Calculated properties

monoclinic HfO2 (space group P21/c), nearest-neighbor Sn_Hf–Lu_Hf pair, charge 0, spin 1/2, about C1 symmetry, nucleus: O with 3 Hf at 2.15 to 2.21 Å and 1 O at 2.24 Å, with the most spin by r2SCAN on HSE06 geometries (remark: in a test radical the isotropic part was over 25% off the all-electron value) -> isotropic ¹⁷O hyperfine coupling a -82.3 MHz, axial ¹⁷O hyperfine coupling b (A∥ = a + 2b) -83.7 MHz
wurtzite GaN (space group P63mc), Pb_Ga defect, charge -1, no free-carrier scattering, 1e20 defects/cm³, averaged over directions by r2SCAN + T-matrix and Boltzmann transport (remark: this method missed its lab check on dopants that give free carriers; the defect's scattering is probably a little low) -> lattice thermal conductivity at 300 K (free paths limited by boundaries to 20 nm) 15.2 W/(m K), lattice thermal conductivity at 300 K (free paths limited by boundaries to 100 nm) 30.5 W/(m K), lattice thermal conductivity at 300 K (free paths limited by boundaries to 1000 nm) 47.1 W/(m K)
HfZrO4 (space group Pc), Mg on Hf's site next to N on O's site, polar orthorhombic phase, Hf and Zr in alternate (001) planes, charge +3, at a 3-fold site of O, C1 symmetry by RPBE at r2SCAN's lattice -> mean distance from N to 2 O neighbours (for the defect's N) 1.280 Å
gaseous SbH2(OEt), name: ethoxodihydridoantimony by binary-encounter-Bethe (BEB) theory on G0W0 levels//ωB97X-D3(BJ) (remark: not checked against measurements) -> total electron-impact ionization cross section at 70 eV 13.1 Å², total electron-impact ionization cross section at 100 eV 12.6 Å², total electron-impact ionization cross section at 200 eV 9.77 Å², total electron-impact ionization cross section at 500 eV 5.65 Å², total electron-impact ionization cross section at 1000 eV 3.41 Å²
Ru2Al3 (space group I4/mmm), vacancy-assisted niobium migration, starting from Nb on Ru's site and a vacancy of Ru, whose lowest pair has Nb moved to Al's site by RPBE on r2SCAN geometries (remark: the same calculation in r2SCAN missed its lab check; an upper bound) -> activation energy of diffusion at a fixed vacancy concentration 2.75 eV
a (111) superlattice of perovskite SrTiO3 and BaZrO3, 1 and 1 cation planes in turn, stress-free, space group I-4, pseudocubic axes a ≤ b ≤ c by PBEsol on r2SCAN+rVV10 geometries (remark: not checked against measurements; its symmetry isn't settled) -> mean Born effective charge of O along a -3.08 e, mean Born effective charge of O along b -3.08 e, mean Born effective charge of O along c -3.10 e
AlN(10-10) fully covered with Al-NH2 and N-H groups (one NH2 per top Al, one H per top N), surface N atom (bonded to 2 H and Al, and to Al of the adsorbate; donating 2 H bonds to N; level with the adsorbate-free surface's top heavy atom; one of 2 alike) beside the adsorbed product of the step N-AlMe(OiPr)* + N2H4 → N-Al(OiPr)(NHNH2)* + CH4 (earlier: AlMe2(OiPr) monomer binds at N-H and loses Me as CH4), coverage 1.08 per nm² by HSE06 ΔSCF on r2SCAN+rVV10 geometries (remark: its lab check passed, but had no case like this; the product may have lower forms) -> core-level N 1s binding energy (from the vacuum level of the adsorbate-free surface, calibrated to one measured line) 402.32 eV, core-level N 1s binding-energy shift (relative to the substrate's own line) 1.38 eV
TiN(100) with O on N sites, 8.4 per nm², starting from the bare surface, recoil ejection of TiO3 from the surface, kick along the outward normal to the group TiO3 as a whole with ligands that it shared with its neighbours, which has 2 Ti-N and 12 O-Ti bonds to the surface and whose Ti lies 0.36 Å below the highest atom, 0.71 nm² cell at 0 K by DFT (r2SCAN) -> mean Bader charge of the Ti bonded to it (before the kick) 1.67 e
intact Si-O bond near the interface of amorphous SiO2 on (-201) β-Ga2O3, 1.7 Å into the amorphous SiO2 from interface 1, total charge 0, reaction: Si-O + H2 → Si-H + H-O by HSE06 + transition-state theory with a kT/h prefactor (remark: one path at one site in one model; the bonds that change differ from those named; an end point may not be fully relaxed; more than one step, with one saddle converged; the reactants have a lower arrangement; not checked against measurements) -> log10 of the zero-point-corrected forward rate per second (at 125 °C) -0.9, log10 of the zero-point-corrected forward rate per second (at 400 °C) 5.0
Ag diffusion along the coincidence interface of Cu(111) with Ta-terminated trigonal Ta2N(0001), matched at 13:9 surface cells, rotated by 13.9°, Ta2N strained by -1.2% and -1.2% by DFT-PBEsol (remark: the same calculation in r2SCAN missed its lab check; an idealized interface) -> segregation energy from its most stable site in bulk Cu (negative if bound) -0.21 eV
bare Cu(111), O atom (bonded to H and C, and to Cu of the surface) of intact adsorbed tBuOH, coverage 1.14 per nm² by r2SCAN on r2SCAN+rVV10 geometries -> Bader charge of O (ground state) -1.19 e, Bader charge of O (with the core hole, counting its charge) -1.09 e, adsorbate's gain of Bader electrons with the core hole (which overstates the charge transfer) 0.40
α-quartz SiO2 (space group P3221), nearest-neighbor Zr_Si–C_Si pair, charge +1, spin 1/2, about C1 symmetry, nucleus: O with 1 Si at 1.68 Å, with the most spin by r2SCAN on HSE06 geometries -> quadrupole coupling eQVzz/h of ¹⁷O -14.8 MHz, net spin on the atom (in its Voronoi cell) 0.875 electrons
an SnS-type monolayer of PbSnSeTe (Sn and Te above, Pb and Se below), uniform polarization reversal at fixed lattice, s is the path length over all atoms by r2SCAN+rVV10 (remark: not checked against measurements) -> polar displacement of the metals along the armchair axis at s = 0.04 Å 0.12 Å, polar displacement of the metals along the armchair axis at s = 0.09 Å 0.09 Å, polar displacement of the metals along the armchair axis at s = 0.13 Å 0.06 Å, polar displacement of the metals along the armchair axis at s = 0.17 Å 0.02 Å, polar displacement of the metals along the armchair axis at s = 0.21 Å -0.01 Å, polar displacement of the metals along the armchair axis at s = 0.27 Å -0.06 Å
near-interfacial V_O in an amorphous HfO2/Al2O3 bilayer, both layers amorphous, 3.0 Å into the amorphous HfO2 from interface 1, at a site bonded to 3 Hf by DFT (r2SCAN) (remark: one site in one model; shallow levels aren't counted; a lower structure may be missing) -> stable charge with the Fermi level at the VBM of amorphous HfO2 2 e, stable charge with the Fermi level at the CBM of amorphous HfO2 0.00 e
MoOCl4(ads) → MoCl4(ads) + O(ads) on Mo(321) at a NH precoverage of 10.8 nm⁻², 1.11 nm² cell by optB88-vdW//rev-vdW-DF2 (remark: the same calculation in rev-vdW-DF2 missed its lab check on clean surfaces' barriers; the layer rearranges into a higher form than its reference, and a lower one may exist; only an estimate, as no saddle converged; the clean surface's value is doubtful) -> energy of the transition state less that on the clean surface, both relative to the gas 3.31 eV
cluster of 2 bismuth atoms on the otherwise adsorbate-free (110) face of rutile TiO2, unreacted with the surface by r2SCAN+rVV10 (remark: this method missed its lab check; depends on the slab's thickness) -> energy of the heaped or upright form less the flat-lying form 0.60 eV
F-decorated O vacancy near the interface of amorphous Al2O3 on amorphous SiO2, 1.7 Å into the amorphous SiO2 from interface 1 by HISS (remark: one site in one model; shallow levels aren't counted; includes a wider rearrangement of the stack) -> stable charge with the Fermi level at the VBM of amorphous Al2O3 1 e, stable charge with the Fermi level at the CBM of amorphous Al2O3 -1 e
HfSi2 (space group Cmcm), free-standing 1.18 nm thick (110) film, 20 atomic layers, both faces Si-terminated and cut 0.38 Å above the next Si layer, 300 K, current along [1-10] by PBEsol + non-self-consistent spin-orbit coupling on rescaled r2SCAN geometries (remark: not checked against measurements) -> ballistic conductance per width (Fermi level shifted by -0.2 eV) 2.97 G₀/nm, ballistic conductance per width (Fermi level shifted by -0.1 eV) 2.91 G₀/nm, ballistic conductance per width (Fermi level shifted by +0.1 eV) 3.58 G₀/nm, ballistic conductance per width (Fermi level shifted by +0.2 eV) 3.01 G₀/nm
Zr at the Rh Σ3 (111)[1-10] symmetric tilt GB (fcc), most stable site, one solute atom per 0.75 nm² by DFT (r2SCAN) -> shortest Zr-Rh distance from the solute 2.71 Å, Bader charge of the Zr solute 1.72 e, Voronoi volume of the Zr solute 14.2 Å³
m-ZrO2, nearest-neighbor Cl_O–C_O pair, charge 0, spin 1/2, on the O site with 4 Zr at a mean 2.21 Å and the O site with 3 Zr at a mean 2.09 Å, about C1 symmetry, nucleus: Zr with 5 O at 2.06 to 2.26 Å, 1 C at 2.31 Å and 1 Cl at 2.43 Å, 2.31 Å from the atom with the most spin by DD-PBE0 on HSE06 geometries (remark: this charge is never the stable one; the isotropic part lacks core polarization) -> axial ⁹¹Zr hyperfine coupling b (A∥ = a + 2b) -4.31 MHz
amorphous indium gallium oxide with an atomic In:Ga ratio of 1:1, O atom (bonded to 2 In and 2 Ga; 3.17 Å from the defect) at an O vacancy (charge 0; the missing O was bonded to 1 In and 2 Ga; nearest metals Ga at 1.4 Å, In at 1.9 Å, Ga at 2.2 Å, In at 3.6 Å and Ga at 3.7 Å) by HSE06 on r2SCAN geometries (remark: such values missed their lab check; a learned potential made the glass) -> quadrupole coupling C_Q of ¹⁷O -2.36 MHz
wurtzite-phase CdSe (P6_3mc) with an Ga concentration of 4.9×10²⁰ cm⁻³ (2.78% of the Cd sites), periodic array of neutral dopants, at the undoped r2SCAN+rVV10 lattice, no spin-orbit coupling by LAK on r2SCAN geometries (remark: the same calculation in HSE06 missed its lab check) -> theoretical change in the band gap (undoped host with as many electrons in jellium) -0.003 eV, rise of the absorption edge (undoped host with as many electrons in jellium) 1.158 eV, optical effective mass (undoped host with as many electrons in jellium) 0.337 m_e, unscreened plasma energy (undoped host with as many electrons in jellium) 1.41 eV
the reaction Ni(EtCp)2* → Ni(cyclo[C(CHCH3)CHCHCHCH])(EtCp)* + H* on Ni/Si-terminated NiSi(111) precovered with 3.9 CH3 per nm², 1.54 nm² cell by rev-vdW-DF2 (remark: this method missed its lab check on clean surfaces' barriers) -> activation barrier from the adsorbed reactant 0.96 eV, energy of the transition state less that on the clean surface, both relative to the gas 0.59 eV
dissociation of Si2H6* into SiH3SiH2* and H* on the Si-terminated NiSi2(111) surface precovered with 15.6 Si atoms/nm², 1.15 nm² cell by r2SCAN+rVV10//rev-vdW-DF2 (remark: the same calculation in rev-vdW-DF2 missed its lab check on clean surfaces' barriers) -> activation barrier from the adsorbed reactant 0.74 eV, energy of the transition state relative to the gas-phase reactant 0.43 eV